Computed values

Task: estimate the DFT (PBEsol) result for Ag$_{2}$Se$_{3}$Ti (Imm2).
Answer: E$_{form}$ -0.47 eV atom⁻¹

Q: What does r2SCAN+SOC give for Al$_{4}$N$_{2}$PSb (P$\bar{4}$m2)?
A: The E$_{form}$ is -0.62 eV atom⁻¹.

Task: estimate the SevenNet-l3i5 (machine-learned potential) result for Ti2TaRh3 (P4/mmm).
Answer: E$_{form}$ -0.66 eV atom⁻¹

Task: estimate the DFT (PBEsol) result for Ba$_{4}$CdSn$_{4}$Zn$_{3}$ (Imm2).
Answer: E$_{form}$ -0.55 eV atom⁻¹

Q: What does DFT (r2SCAN) give for CCa$_{2}$CuIr (P4/mmm)?
A: The E$_{form}$ is -0.23 eV atom⁻¹.

Task: estimate the PET-OMat-S (machine-learned potential) result for KAuSe2 (P4/mbm).
Answer: E$_{form}$ -0.61 eV atom⁻¹

Task: estimate the PET-OMAD-S+D3(BJ) (machine-learned potential) result for Al$_{3}$As$_{6}$GaIn$_{2}$ (P$\bar{4}$m2).
Answer: E$_{form}$ -0.25 eV atom⁻¹

Q: What does PET-MAD-S 1.6 (machine-learned potential) give for Br$_{2}$Rb (C2/m)?
A: The E$_{form}$ is -1.50 eV atom⁻¹.

Task: estimate the r2SCAN+rVV10 result for CdMg$_{4}$S$_{2}$Te$_{3}$ (Cm).
Answer: E$_{form}$ -1.13 eV atom⁻¹

Task: estimate the DFT (PBEsol) result for HfNiSi$_{2}$ (Pmn2$_{1}$).
Answer: E$_{form}$ -0.66 eV atom⁻¹

Task: estimate the r2SCAN+D4 result for GaInSe$_{3}$TeZn (P1) (remark: doubtful: it includes the strain energy of another functional's geometry).
Answer: E$_{form}$ -0.67 eV atom⁻¹

Q: What does LAK give for Al4BAs5 (R3m) (remark: doubtful: it includes the strain energy of another functional's geometry)?
A: The E$_{form}$ is -0.34 eV atom⁻¹.